First-principles data

stannite-type Cu2HgSnS4, -2% strain applied along the [110] axis by r2SCAN meta-GGA → lowest optical phonon at the zone centre (negative if imaginary) 43.35 cm⁻¹